According to a mean-field microkinetic model on RPBE//rev-vdW-DF2 (worse than guessing on published processes), two-step thermal ALD of Rh on Rh(111), with a [RhCl(CO)2]2 dose followed by an O2 dose (doses: 10 Pa for 2 s then 100 Pa for 10 s, with 5 s purges) (remark: this model missed its lab check; the model has no sink for the precursor's carbon, so any that stays limits growth; unlimited, CVD-like growth from an endless supply of gas) has a net number of Rh atoms deposited per unit area per cycle at 200 °C of 4.0 atoms/nm².